DFT results

Task: estimate the hybrid DFT (HSE06) result for MgV4O8 (Pm).
Answer: electronic permittivity 5.79, refractive index 2.41, birefringence 0.449, reflectance below the gap 0.170 and electronic polarisability 20.2 Å³ per formula unit

Q: What does DFT (r2SCAN) give for LaNb7O12 (P2_1/c, no. 14)?
A: The energy above hull is 0.0 meV/atom, the cohesive energy is 6.95 eV/atom and the density is 6.53 g/cm³.

Q: What does r2SCAN+U give for Sr5Cr3O12F (P2_1, no. 4)?
A: The nearest neighbours (Cr–O) is 1.69 Å, the nearest neighbours (Sr–F) is 2.44 Å and the nearest neighbours (Sr–O) is 2.51 Å.

Q: What does r2SCAN+U+rVV10 give for C4H6NiO6 (P2_1/c, no. 14) (remark: without LO-TO splitting)?
A: The highest zone-center phonon is 3141 cm⁻¹.